Task: estimate the r2SCAN+SOC result for GaRhCa2N (P4/mmm, no. 123).
Answer: near-Fermi-level density of states (DOS, window half-width ≈ 0.2 eV) 0.506 states/eV per atom

Q: What does PBEsol give for TaNbAl4 (F-43m)?
A: The near-Fermi-level density of states (DOS, window half-width ≈ 0.2 eV) is 0.655 states/eV per atom, the arithmetic mean of the Voigt and Reuss shear moduli is 92.96 GPa, the Hill-averaged Young's modulus is 231.6 GPa, the second-order elastic constant C11 is 294.3 GPa, the second-order elastic constant C12 is 80.73 GPa and the second-order elastic constant C44 is 84.74 GPa.